{"formula": "Mo2Ag2Cu", "sg": "I4mm", "xc": "r2SCAN", "lowest optical phonon at the zone centre (negative if imaginary) [cm⁻¹]": 78.09}
{"formula": "Li3MoO3F3", "sg": "#146", "case": "at 6 GPa", "xc": "r2SCAN", "lowest optical phonon at the zone centre (negative if imaginary) [cm⁻¹]": 185.8, "mean electronic relative permittivity": 2.959, "long-wavelength refractive index (mean over directions)": 1.720, "birefringence (extraordinary less ordinary index)": -0.145}
{"formula": "AgZn2I5", "sg": "#1", "xc": "PBEsol", "lowest optical phonon at the zone centre (negative if imaginary) [cm⁻¹]": 21.20, "mean electronic relative permittivity": 4.760, "long-wavelength refractive index (mean over directions)": 2.182}
{"formula": "TaNiSb", "sg": "#194", "xc": "PET-OMat-S (machine-learned potential)", "lowest optical phonon at the zone centre (negative if imaginary) [cm⁻¹]": -60.66}
{"formula": "Sn2ZrSiO6", "sg": "#146", "xc": "rVV10", "lowest optical phonon at the zone centre (negative if imaginary) [cm⁻¹]": 109.0}
{"formula": "ε-InSe", "case": "under +2.25% shear between [1-100] and [0001]", "xc": "LDA", "lowest optical phonon at the zone centre (negative if imaginary) [cm⁻¹]": 16.93}
{"formula": "FrKI2", "sg": "#166", "case": "-1.5% isotropic strain within the (0001) plane", "xc": "r2SCAN", "lowest optical phonon at the zone centre (negative if imaginary) [cm⁻¹]": 45.69, "mean electronic relative permittivity": 2.762, "long-wavelength refractive index (mean over directions)": 1.662, "birefringence (extraordinary less ordinary index)": 0.021}
{"formula": "Hf6PtAl2", "sg": "#189", "case": "at 6 GPa", "xc": "PET-MAD-S 1.6 (machine-learned potential)", "lowest optical phonon at the zone centre (negative if imaginary) [cm⁻¹]": 84.93}
{"formula": "GeSi6C", "sg": "#156", "case": "in the unit cell of SnSi6C", "xc": "GFN1-xTB (tight binding)", "lowest optical phonon at the zone centre (negative if imaginary) [cm⁻¹]": 59.24}
{"formula": "FePdPt2", "sg": "#123", "xc": "PBEsol", "lowest optical phonon at the zone centre (negative if imaginary) [cm⁻¹]": 104.1}
{"formula": "Ga4TeSeS2", "sg": "Cm", "case": "-1% biaxial strain in the (100) plane", "xc": "PET-OMAD-S+D3(BJ) (machine-learned potential)", "lowest optical phonon at the zone centre (negative if imaginary) [cm⁻¹]": 49.49}
{"formula": "Cd2AsCl", "sg": "#122", "xc": "PET-OMAD-S (machine-learned potential)", "lowest optical phonon at the zone centre (negative if imaginary) [cm⁻¹]": 25.06}
{"formula": "InCu", "sg": "#194", "xc": "HSE06", "lowest optical phonon at the zone centre (negative if imaginary) [cm⁻¹]": 91.83}
{"formula": "SrMgTi2N4", "sg": "#99", "xc": "PBEsol", "lowest optical phonon at the zone centre (negative if imaginary) [cm⁻¹]": -195.3}
{"formula": "NaAlAsH", "sg": "#186", "case": "in the unit cell of NaAlPH", "xc": "PBEsol", "lowest optical phonon at the zone centre (negative if imaginary) [cm⁻¹]": 65.34}
{"formula": "KPtO6I", "sg": "#149", "xc": "r2SCAN", "lowest optical phonon at the zone centre (negative if imaginary) [cm⁻¹]": 107.4, "mean electronic relative permittivity": 3.790, "long-wavelength refractive index (mean over directions)": 1.947, "birefringence (extraordinary less ordinary index)": -0.561}
{"formula": "Zr2Ir3Al2", "sg": "R-3m", "case": "on the lattice of Zr2Ir3In2", "xc": "PET-OMat-S (machine-learned potential)", "lowest optical phonon at the zone centre (negative if imaginary) [cm⁻¹]": 68.26}
{"formula": "SrCd2TeO6", "sg": "R-3", "xc": "MACE-MPA-0+D3(BJ) (machine-learned potential)", "lowest optical phonon at the zone centre (negative if imaginary) [cm⁻¹]": 83.57}
{"formula": "ZrRhPdAu", "sg": "#47", "case": "uniaxial [010] strain of +0.8%", "xc": "PET-MAD-S 1.6 (machine-learned potential)", "lowest optical phonon at the zone centre (negative if imaginary) [cm⁻¹]": 110.3}
{"formula": "ScVO4", "sg": "#13", "case": "uniaxial ε_[010] = -2.4%, ε⊥ = 0", "xc": "r2SCAN", "lowest optical phonon at the zone centre (negative if imaginary) [cm⁻¹]": 124.3, "mean electronic relative permittivity": 6.098, "long-wavelength refractive index (mean over directions)": 2.469}
{"formula": "Mn3Si", "sg": "#194", "xc": "HSE06", "remark": "not the ground state; doubtful", "lowest optical phonon at the zone centre (negative if imaginary) [cm⁻¹]": 94.62}
{"formula": "ZnHgTi2O6", "sg": "R3", "case": "+2.4% uniaxial strain along [0001], other dimensions held", "xc": "PBEsol", "lowest optical phonon at the zone centre (negative if imaginary) [cm⁻¹]": 81.03, "mean electronic relative permittivity": 6.534, "long-wavelength refractive index (mean over directions)": 2.556, "birefringence (extraordinary less ordinary index)": -0.155}
{"formula": "CaRuZn", "sg": "#74", "xc": "PET-OMAD-S (machine-learned potential)", "lowest optical phonon at the zone centre (negative if imaginary) [cm⁻¹]": 132.1}
{"formula": "HgIn2Se4", "sg": "#111", "xc": "r2SCAN", "lowest optical phonon at the zone centre (negative if imaginary) [cm⁻¹]": 37.66}
{"formula": "MgWSe4", "sg": "#13", "xc": "PET-OMAD-S (machine-learned potential)", "lowest optical phonon at the zone centre (negative if imaginary) [cm⁻¹]": 34.09}
{"formula": "Sb2S2Se", "sg": "#166", "xc": "LDA", "lowest optical phonon at the zone centre (negative if imaginary) [cm⁻¹]": 62.50}
{"formula": "Cs2K2Mg4Bi3Sb", "sg": "#107", "xc": "HSE06", "lowest optical phonon at the zone centre (negative if imaginary) [cm⁻¹]": 50.91}
{"formula": "Al4CO4", "sg": "#82", "xc": "SevenNet-l3i5+D3(BJ) (machine-learned potential)", "lowest optical phonon at the zone centre (negative if imaginary) [cm⁻¹]": 239.4}
{"formula": "HRhS2", "sg": "#31", "case": "-2% isotropic strain within the (010) plane", "xc": "HSE06+D3", "lowest optical phonon at the zone centre (negative if imaginary) [cm⁻¹]": 98.67}
{"formula": "SiBr3", "sg": "R-3", "case": "at 4 GPa", "xc": "SevenNet-l3i5+D3(BJ) (machine-learned potential)", "lowest optical phonon at the zone centre (negative if imaginary) [cm⁻¹]": 48.00}
{"formula": "GaAl4N2P3", "sg": "#119", "case": "-2.4% isotropic strain within the (001) plane", "xc": "PBEsol", "lowest optical phonon at the zone centre (negative if imaginary) [cm⁻¹]": 80.11}
{"formula": "AgGaTe2", "sg": "#122", "case": "uniaxial [110] strain of -2.25%", "xc": "PBEsol", "lowest optical phonon at the zone centre (negative if imaginary) [cm⁻¹]": 30.63}